Computed values

- low-density non-crystalline InGaZnO4 (mass density 5.53 g/cm³), O atom (bonded to 3 In and 1 Zn at 2.01 to 2.32 Å), defect-free, quenched sample 5: LAK on r2SCAN geometries (remark: such values missed their lab check; a learned potential made the glass) nuclear quadrupole coupling constant C_Q of ¹⁷O -2.24 MHz